DFT results

compound  space group  system  theory  result
Fe4PtPd2Ni3  P4mm, No. 99  Fe-site Cr (site 4 of 4), 12.5% Cr-doped  r²SCAN  density of states within about 0.4 eV of the Fermi energy 0.837 states/eV per atom; spin polarization near EF -36.90 %; net μ_spin per cell 30.3 μB; max. atomic spin moment ms 3.239 μB
Ti3GaC  P4/mbm, No. 127  -  HSE  density of states within about 0.2 eV of the Fermi energy 0.423 states/eV per atom